formula	symmetry	system	functional	lattice constant a [Å]	lattice constant c [Å]	density [g/cm³]	mean distance to the nearest neighbour [Å]	shortest distance from O to its first shell of neighbours [Å]	longest distance from O to its first shell of neighbours [Å]
MgScNO	P4/mmm	-1.2% [001] uniaxial strain	DFT (r2SCAN)	3.124	4.318	3.911	2.159	2.159	2.209